## Ga4TeSeS2 (space group R3m, #160)
r2SCAN+D3(BJ) results
lowest zone-center optical phonon frequency (negative if imaginary): 18.66 cm^-1

## Cu2ThK2S4 (space group C2/m, #12), 6 GPa
PET-OMat-S+D3(BJ) (machine-learned potential) results
lowest zone-center optical phonon frequency (negative if imaginary): 84.91 cm^-1

## Sc2Sr3O6 (space group I4/mmm, #139), (001)-plane biaxial strain: -2.4%
r2SCAN meta-GGA results
lowest zone-center optical phonon frequency (negative if imaginary): 80.75 cm^-1
relative permittivity ε_r (electronic contribution, averaged over directions): 3.761
n_avg (long-wavelength limit, mean over directions): 1.939
birefringence Δn (n_e − n_o): -0.018

## ordered Ba0.5Sr0.5Ga (space group P4/mmm, #123)
PET-MAD-S 1.6 (machine-learned potential) results
lowest zone-center optical phonon frequency (negative if imaginary): 68.95 cm^-1

## Al5PtZn (space group P4/mmm, #123)
MACE-MPA-0 (machine-learned potential) results
lowest zone-center optical phonon frequency (negative if imaginary): 69.66 cm^-1

## ScPd5As (space group P4/mmm)
SevenNet-l3i5 (machine-learned potential) results
lowest zone-center optical phonon frequency (negative if imaginary): 90.99 cm^-1

## CsAlSi (space group P-6m2)
WC results
lowest zone-center optical phonon frequency (negative if imaginary): 70.85 cm^-1

## AsNS2F6 (space group C2/m), at 1.5 GPa
HSE06+D3(BJ) results
lowest zone-center optical phonon frequency (negative if imaginary): 63.62 cm^-1

## W3Te4 (space group P63/m), +3% uniaxial strain along [1-100], other dimensions held
PET-OMat-S (machine-learned potential) results
lowest zone-center optical phonon frequency (negative if imaginary): 41.60 cm^-1

## TiAg3NaS4 (space group P-43m, #215)
PET-OMat-S (machine-learned potential) results
lowest zone-center optical phonon frequency (negative if imaginary): 39.61 cm^-1
lattice thermal conductivity at room temperature, averaged over x, y and z: 1.903 W m-1 K-1
average lattice thermal conductivity of the isotopically pure crystal at room temperature: 1.915 W m-1 K-1

## WC-type TaC, sheared by +2.25% between the [11-20] and [1-100] axes
r2SCAN meta-GGA results
lowest zone-center optical phonon frequency (negative if imaginary): 484.8 cm^-1

## CsCl-type AlPd, +2.4% equibiaxial strain in (001), other strain components zero
PET-MAD-S 1.6 (machine-learned potential) results
lowest zone-center optical phonon frequency (negative if imaginary): 208.2 cm^-1

## ordered WS1.25Se0.75 (space group Pm, #6)
r2SCAN+rVV10 results
lowest zone-center optical phonon frequency (negative if imaginary): 22.04 cm^-1

## Zn5MgS2Te4 (space group P3m1, #156)
r2SCAN meta-GGA results
lowest zone-center optical phonon frequency (negative if imaginary): 25.17 cm^-1

## GaZnAg2 (space group Cmmm, #65)
HSE06 hybrid DFT results
remark: doubtful: it relaxed to a cell whose proportions differ from the given one's by over 8%
lowest zone-center optical phonon frequency (negative if imaginary): 37.08 cm^-1

## IrN2 (space group P21/c), -2.4% uniaxial strain along [010]
GGA-PBEsol results
lowest zone-center optical phonon frequency (negative if imaginary): 178.8 cm^-1

## BeO (space group I4/m, #87)
r2SCAN+D3(BJ) results
lowest zone-center optical phonon frequency (negative if imaginary): 248.0 cm^-1
relative permittivity ε_r (electronic contribution, averaged over directions): 2.687
n_avg (long-wavelength limit, mean over directions): 1.639
birefringence Δn (n_e − n_o): 0.013
measured: BeO (P63mc): size of the birefringence 0.014 (single crystal); BeO (alpha, P63mc): electronic permittivity 3 (300 K, approximate); BeO (hexagonal, P63mc): refractive index 1.72 (at 589 nm)

## Mg2C3 (space group Pnnm)
GGA-PBEsol results
lowest zone-center optical phonon frequency (negative if imaginary): 99.28 cm^-1
relative permittivity ε_r (electronic contribution, averaged over directions): 5.591
n_avg (long-wavelength limit, mean over directions): 2.365

## Ag3Mg2Ca (space group P4/mmm, #123)
r2SCAN meta-GGA results
lowest zone-center optical phonon frequency (negative if imaginary): 68.74 cm^-1

## BaHOBr (space group P63mc, #186), cell parameters taken from SrHOBr
SevenNet-l3i5 (machine-learned potential) results
lowest zone-center optical phonon frequency (negative if imaginary): 31.74 cm^-1

## In3AlSe6 (space group R3), +0.75% biaxial strain in the (0001) plane
SevenNet-0 (machine-learned potential) results
lowest zone-center optical phonon frequency (negative if imaginary): 23.19 cm^-1

## TaNi (space group P21/m)
GGA-PBEsol results
lowest zone-center optical phonon frequency (negative if imaginary): 79.56 cm^-1
λ_e-ph: 0.650
electron mean free path λ (300 K): 2.895 nm

## Sb2Al3P5 (space group I-4m2, #119), 3 GPa
DFT-LDA results
lowest zone-center optical phonon frequency (negative if imaginary): -42.26 cm^-1

## NiCu2W (space group Pmmm, #47)
PET-OMat-S (machine-learned potential) results
lowest zone-center optical phonon frequency (negative if imaginary): 77.33 cm^-1

## Ru2TbB2 (space group I4/mmm, #139), cell parameters taken from TbFe2B2
MACE-MPA-0 (machine-learned potential) results
lowest zone-center optical phonon frequency (negative if imaginary): 127.7 cm^-1

## CoO (space group P42/mmc, #131), cell parameters taken from CrO
HSE06 hybrid DFT results
remark: doubtful
lowest zone-center optical phonon frequency (negative if imaginary): 162.0 cm^-1

## Mo4NbAl (space group P-3m1, #164)
GGA-PBEsol results
lowest zone-center optical phonon frequency (negative if imaginary): 161.0 cm^-1

## InCu2W (space group P4/mmm, #123)
HSE12s+SOC results
lowest zone-center optical phonon frequency (negative if imaginary): 93.24 cm^-1

## NaScBi2O6 (space group R3), +3% biaxial strain in the (0001) plane
GGA-PBEsol results
lowest zone-center optical phonon frequency (negative if imaginary): 105.9 cm^-1

## SiO2 (space group Pna21)
r2SCAN meta-GGA results
lowest zone-center optical phonon frequency (negative if imaginary): 101.2 cm^-1
lattice thermal conductivity at room temperature, averaged over x, y and z: 7.890 W m-1 K-1
average lattice thermal conductivity of the isotopically pure crystal at room temperature: 7.903 W m-1 K-1
measured: SiO2 (amorphous, fused quartz glass): thermal conductivity 1.4 W/(m K)

## trigonal NbLiO3, +1% equibiaxial strain in (11-20), other strain components zero
r2SCAN meta-GGA results
lowest zone-center optical phonon frequency (negative if imaginary): 152.1 cm^-1

## NiMg2 (space group I4/mcm, #140)
BEEF-vdW results
lowest zone-center optical phonon frequency (negative if imaginary): 31.93 cm^-1